## La7S [Cmcm]
DFT-r2SCAN results
enthalpy of formation: -0.52 eV atom⁻¹

## KLaPaS4 [Imma]
r2SCAN+rVV10 results
enthalpy of formation: -2.00 eV atom⁻¹

## Hf3Ru2Au [P4/mmm]
DFT-r2SCAN results
enthalpy of formation: -0.70 eV atom⁻¹

## Cs3NaBe2Cl8 [P-3m1]
r2SCAN+rVV10 results
enthalpy of formation: -2.12 eV atom⁻¹